At the r²SCAN level, the (111) facet of Ag13Cu27 [P1] shows a γ_surf of 1.30 J m-2.